Computed values

wet-etch cleavage of the Si-C bond of SiF<sub>3</sub>-CF<sub>3</sub> by HF<sub>2</sub>⁻ in water (cluster stand-in for an as-deposited or plasma-exposed low-k film) (microsolvated by 3 extra waters, 1 mol/L etchant, associative route) was studied in r2SCAN-D4/SMD//B3LYP-D4 (remark: this method missed its lab check), where its relative free energy ΔG of the adduct IM1 at 25 °C (separated reactants taken as zero) equals -74.8 kJ/mol, its ΔG(TS2) vs. separated reactants (Si–F formation, 2 H transfers, 25 °C) equals -64.4 kJ/mol, its Gibbs energy ΔG of the 2nd intermediate (addition complex) relative to the infinitely separated reactants at 25 °C equals -103.6 kJ/mol, its Gibbs energy of the third transition state relative to the separated reactants (Si-C breaks and 2 H transfers, 25 °C) equals 0.1 kJ/mol and its G(product complex) − G(separated reactants) at 25 °C equals -204.6 kJ/mol.